- In2Ni2Ca (space group C2/m), (001) surface plane, non-spin-polarized: DFT (r2SCAN) surface energy 1.12 J/m²
- AlBa2SbS2 (space group Pnma), (013) surface plane: DFT (r2SCAN) surface energy 0.56 J/m²